Computed values

LDA + Landauer transport run on Σ3 (112)[1-10] symmetric tilt grain boundary of CsCl-structured RuAl with substitutional Mn on Ru sites, 4.59 solute atoms per nm² (remark: the same calculation in r2SCAN missed its lab check on pure metals' clean boundaries; the solute changed the boundary's structure; what a magnetic solute adds depends strongly on the functional; may not be converged) finished: RA_↑ = 2.53 fΩ m², RA of the spin-down channel alone = 3.12 fΩ m²
r2SCAN + Landauer transport run on fcc Cu Σ5 (310)[001] symmetric tilt grain boundary with Mo segregant, substituting for Cu, 2.47 solute atoms per nm² (remark: this method missed its lab check on pure metals' clean boundaries; what a magnetic solute adds depends strongly on the functional; the functionals differ on the solute's moment; may not be converged) finished: RA_↑ = 1.21 fΩ m², RA of the spin-down channel alone = 1.21 fΩ m²
LDA + Landauer transport run on Mn at the Σ3 (111)[1-10] symmetric tilt grain boundary (coherent twin) in fcc Rh, substituting for Rh, 5.33 solute atoms per nm² (remark: the same calculation in r2SCAN missed its lab check on pure metals' clean boundaries; what a magnetic solute adds depends strongly on the functional; may not be converged) finished: RA_↑ = 0.265 fΩ m², RA of the spin-down channel alone = 0.645 fΩ m²
LDA + Landauer transport run on Σ3 (112)[1-10] symmetric tilt grain boundary of CsCl-structured NiAl with substitutional Mn on Al sites, 1.24 solute atoms per nm² (remark: the same calculation in r2SCAN missed its lab check on pure metals' clean boundaries; what a magnetic solute adds depends strongly on the functional; may not be converged) finished: RA_↑ = 0.632 fΩ m², RA of the spin-down channel alone = 0.797 fΩ m²
r2SCAN + Landauer transport run on Co at the Σ7 (21-30)[0001] symmetric tilt grain boundary in hcp Ru, substituting for Ru, 3.28 solute atoms per nm² (remark: this method missed its lab check on pure metals' clean boundaries; what a magnetic solute adds depends strongly on the functional; the functionals differ on the solute's moment; may not be converged) finished: RA_↑ = 1.16 fΩ m², RA of the spin-down channel alone = 1.30 fΩ m²